{"formula": "Rb₄CsI₅", "sg": "Immm, No. 71", "xc": "r2SCAN meta-GGA", "hole mass (harmonic mean over directions) [m_e]": 1.260}
{"formula": "NiTaP2", "sg": "P63/mmc", "xc": "DFT-LDA", "energy of formation [eV per atom]": -0.81}
{"formula": "Ga₃AsSb₂", "sg": "P3m1, No. 156", "case": "at p = 6 GPa", "xc": "r2SCAN meta-GGA", "change in volume [%]": -8.189}
{"formula": "mercury peroxide", "sg": "Pa3̄, No. 205", "case": "at p = 15 GPa", "xc": "r2SCAN meta-GGA", "lattice constant a [Å]": 5.292, "density [g/cm³]": 10.42, "mean distance to the nearest neighbour [Å]": 1.737, "change in volume [%]": -10.33}
{"formula": "AgCsTe", "sg": "P4/nmm, No. 129", "xc": "r2SCAN meta-GGA", "volume [Å³ per atom]": 36.0}
{"formula": "strontium hexafluorogermanate", "sg": "R3̄m, No. 166", "xc": "RPA@r2SCAN", "energy of formation [eV per atom]": -3.25}
{"formula": "CuBaPF", "sg": "P4/nmm, No. 129", "case": "with the lattice vectors of BaMnPF", "xc": "HISS", "calculated band gap [eV]": 0.00}
{"formula": "TiZr", "sg": "P3̄m1, No. 164", "case": "2/2 SL", "xc": "vdW-DF-C09", "density of states within about 0.4 eV of the Fermi level [states/eV per atom]": 1.267}
{"formula": "HfCd₅MgO₈", "sg": "Immm, No. 71", "xc": "MACE-MPA-0 (machine-learned potential)", "transverse speed of sound in a polycrystal [km/s]": 2.412, "elastic Debye temperature [K]": 335.2}
{"formula": "B2 RuV", "xc": "PBEsol+DMFT", "largest lasting moment of a d shell in the paramagnet [μB]": 0.433, "largest instantaneous moment of a d shell [μB]": 1.888, "mass enhancement of the quasiparticles": 1.373}
{"formula": "Al2In3NAs4", "sg": "Cm", "xc": "MACE-MPA-0 (machine-learned potential)", "bulk modulus [GPa]": 68}
{"formula": "MoWS₄", "sg": "P6̄m2, No. 187", "case": "+1.5% isotropic strain within the (0001) plane", "xc": "vdW-DF3-opt2", "volume [Å³ per atom]": 18.2}